Crystal  Symmetry  Case  Method  Remark  Result
gaseous Te(NH2)(NHtBu)  -  name: amido(tert-butylamido)tellurium  B2GP-PLYP-D3(BJ)//ωB97X-D3(BJ)  not checked against measurements; the ion is at best metastable  ionization energy (adiabatic) 7.16 eV
monoclinic ZrO2  P21/c  Ti on Zr's site next to interstitial O, charge 0, atom: Ti with 7 O at 1.88 to 2.35 Å, part of the defect  PBEsol ΔSCF on r²SCAN geometries  such values missed their lab check, which had only other elements  ΔEB(Ti 2p) relative to Ti_Zr (q = 0) 0.01 eV
Si2 Ti1  Cmcm  one He atom captured by the Si monovacancy, lowest-energy Si site, He coordinated by 6 Ti and 6 Si  r2SCAN  -  minimum He-Ti distance 2.58 Å; minimum He-Si distance 2.58 Å; distance from He to the nearest ideal Si lattice site (vacant) 0.55 Å
ordered Hf0.5Zr0.5O2  P-1  copper at the hafnium position, chemically ordered alloy  DD-RSH-CAM  this charge state isn't settled  nearest-neighbour Cu–O distance, charge state +3 1.83 Å; copper displacement from the lattice site in the +3 charge state 0.64 Å